Ba2PdO3 in Immm, #71, (100) surface, 3.9 Å thick film; PBEsol (remark: doubtful: it includes the strain energy of another functional's geometry); surface energy: 0.8 J/m2
YF3 in P-3m1, #164, (10-10) surface, 10.2 Å thick film; PBEsol; surface energy: 0.4 J/m2
AlTaO4 in P2/c, #13, (001) surface, 9.8 Å thick film; CHGNet 0.3.0+D3(BJ) (machine-learned potential); surface energy: 1.4 J/m2
Pb4SnSe4Te in R3m, #160, (11-20) surface, 6.5 Å thick film; PBEsol; surface energy: 0.5 J/m2
BaSi2 in P6/mmm, #191, (11-20) surface, 10.3 Å thick film; SevenNet-0 (machine-learned potential); surface energy: 0.3 J/m2
β-Sn3N4, (0001) surface, 5.2 Å thick film; PET-OMat-S (machine-learned potential); surface energy: 1.5 J/m2
Cu3Ti-type Cu3Sn, (100) surface, 8.5 Å thick film; r2SCAN (remark: doubtful: it includes the strain energy of another functional's geometry); surface energy: 1.0 J/m2
orthorhombic BaH2, (001) surface, 7.8 Å thick film; PBE (remark: doubtful: it includes the strain energy of another functional's geometry); surface energy: 0.4 J/m2
ZrNiGe2 in Pmn21, #31, (100) surface, 5.9 Å thick film; RPBE (remark: doubtful: it includes the strain energy of another functional's geometry); surface energy: 0.9 J/m2
Cd3SSe2 in P-3m1, (10-10) surface, 10.2 Å film; optB88-vdW (remark: doubtful: it includes the strain energy of another functional's geometry); surface energy: 0.8 J/m2
LiNiCdIn in F-43m, (110) surface, 6.8 Å film; PW91 (remark: doubtful: it includes the strain energy of another functional's geometry); surface energy: 1.0 J/m2
TaNbN in P4/nmm, #129, (100) surface, 4.7 Å thick film; PBE; surface energy: 2.4 J/m2
PdMg3 in Pm-3m, #221, (111) surface, 4.8 Å thick film; PBE (remark: doubtful: it includes the strain energy of another functional's geometry); surface energy: 0.8 J/m2
TiCrSb2 in P-3m1, #164, (10-10) surface, 14.0 Å thick film; r2SCAN (remark: doubtful: it includes the strain energy of another functional's geometry); surface energy: 1.1 J/m2
ZnSnSb2 in I-42d, #122, (110) surface, 4.4 Å thick film; r2SCAN; surface energy: 0.5 J/m2
Pt2Si3 in P63/mmc, #194, (11-20) surface, 3.9 Å thick film; PET-OMat-S (machine-learned potential); surface energy: 1.1 J/m2
HfZrO4 in P21/m, #11, (010) surface, 7.1 Å thick film; LDA (remark: doubtful: it includes the strain energy of another functional's geometry); surface energy: 1.5 J/m2
AlPS4 in I-4, #82, (100) surface, 11.1 Å thick film; r2SCAN (remark: doubtful: it includes the strain energy of another functional's geometry); surface energy: 0.4 J/m2
InAlPAs in P3m1, #156, (11-20) surface, 4.1 Å thick film; PBE; surface energy: 0.5 J/m2
rock-salt TiN in Fm-3m, (110) surface, 7.4 Å film; PBEsol; surface energy: 3.0 J/m2
NiCuAl in I4mm, #107, (110) surface, 8.2 Å thick film; PBEsol; surface energy: 1.7 J/m2
scheelite-type BaWO4 in I41/a, (001) surface, 9.7 Å film; PW91 (remark: doubtful: it includes the strain energy of another functional's geometry); surface energy: 0.3 J/m2
TaW2 in Fmmm, #69, (001) surface, 6.7 Å thick film; LDA (remark: doubtful: it includes the strain energy of another functional's geometry); surface energy: 3.8 J/m2
ZrTiSi2 in Pmn21, (010) surface, 13.5 Å film; r2SCAN; surface energy: 2.5 J/m2
LiScO2 in P41212, (001) surface, 4.9 Å film; r2SCAN; surface energy: 1.4 J/m2
MgSn2Br6 in P-31m, #162, (10-10) surface, 18.5 Å thick film; MACE-MPA-0 (machine-learned potential); surface energy: 0.1 J/m2
orthorhombic PdSi, (001) surface, 18.3 Å thick film; PBE (remark: doubtful: it includes the strain energy of another functional's geometry); surface energy: 1.5 J/m2
Cd5MgS5Se in P31m, #157, (10-10) surface, 18.6 Å thick film; r2SCAN+D3(BJ)-ATM (remark: doubtful: it includes the strain energy of another functional's geometry); surface energy: 0.5 J/m2
delta-AuSn in P63/mmc, #194, (10-10) surface, 11.3 Å thick film; PBE; surface energy: 0.7 J/m2
TiAl4 in C2/m, (100) surface, 7.2 Å film; r2SCAN+rVV10 (remark: doubtful: it includes the strain energy of another functional's geometry); surface energy: 1.7 J/m2
B1 CdO, (110) surface, 5.0 Å thick film; r2SCAN; surface energy: 1.6 J/m2 [expt.: CdO (Fm-3m): mean surface energy 0.5 J/m² (rough surface enthalpy from heat of dissolution of powder, heat of solution calorimetry)]
GaAlNAs in R3m, #160, (11-20) surface, 3.6 Å thick film; MACE-MPA-0 (machine-learned potential); surface energy: 0.3 J/m2